First-principles data

trigonal SrBa<sub>2</sub>Sb<sub>2</sub> (P-3m1)
functional: PET-OMat-S (machine-learned potential)
G<sub>VRH</sub>: 10.35 GPa
E<sub>Hill</sub>: 27.36 GPa
elastic stiffness coefficient c<sub>11</sub>: 41.17 GPa
elastic stiffness coefficient c<sub>12</sub>: 23.23 GPa
elastic stiffness coefficient c<sub>13</sub>: 17.30 GPa
elastic stiffness coefficient c<sub>33</sub>: 34.58 GPa

trigonal Sn<sub>2</sub>BO<sub>3</sub>Br (P321), on the lattice of Pb2BO3Br
functional: DFT (r2SCAN)
G<sub>VRH</sub>: 13.51 GPa
E<sub>Hill</sub>: 34.76 GPa
elastic stiffness coefficient c<sub>11</sub>: 66.15 GPa
elastic stiffness coefficient c<sub>12</sub>: 37.21 GPa
elastic stiffness coefficient c<sub>13</sub>: 8.90 GPa

tetragonal AgCu<sub>2</sub> (I4/mmm), on the lattice of Pd2Ag
functional: EAM (force field)
G<sub>VRH</sub>: 22.73 GPa
E<sub>Hill</sub>: 62.69 GPa
elastic stiffness coefficient c<sub>11</sub>: 135.6 GPa
elastic stiffness coefficient c<sub>12</sub>: 50.13 GPa
elastic stiffness coefficient c<sub>13</sub>: 74.28 GPa
elastic stiffness coefficient c<sub>33</sub>: 107.8 GPa

hexagonal Al<sub>3</sub>AgAu<sub>2</sub>Ca<sub>3</sub> (P-62m)
functional: PET-OMAD-S (machine-learned potential)
G<sub>VRH</sub>: 29.36 GPa
E<sub>Hill</sub>: 76.64 GPa
elastic stiffness coefficient c<sub>11</sub>: 98.08 GPa
elastic stiffness coefficient c<sub>12</sub>: 42.96 GPa
elastic stiffness coefficient c<sub>13</sub>: 52.65 GPa
elastic stiffness coefficient c<sub>33</sub>: 98.50 GPa